Compound & Symmetry & Case & Method & Result \\
\hline
tetragonal Sr₂CaBN₃ & P4/mmm, No. 123 & Nd incorporated on the Ca sublattice, at the defect's most favorable μ limit & r2SCAN with HSE06 band edges & formation energy with Fermi level in mid gap -0.08 eV \\
trigonal BaPtTeO₆ & P312, No. 149 & (0001) facet, a half-occupied layer of Ba termination above 3 O & r²SCAN & surface energy 0.89 J/m2 \\
LuVₓRh₁₋ₓO₃ (x = 0.75) & Pnma, No. 62 & statistically disordered mixed crystal & r2SCAN+U & energy of formation -3.06 eV/atom \\
Pb0.75Rh0.25O2 & P42/mnm & random alloy & r²SCAN & mean sizes of spin moments in atomic spheres (Rh) 0.52 μB \\